Calculated properties

compound; case; functional; remark; segregation energy at the TiN fracture surface relative to substitutional solute in bulk RuAl (negative if favourable) [eV]
P substituting for Ru at the coincidence interface of RuAl(110) with Ti-terminated TiN(111); one solute atom per 1.64 nm², matched at 13:21 surface cells, rotated by 11.3°, TiN strained by 1.7% and -1.2%; r2SCAN meta-GGA; "not checked against measurements; an idealized interface, with no sites tried inside the TiN; a lower, rearranged form isn't counted; the conductor would break within itself first"; -2.68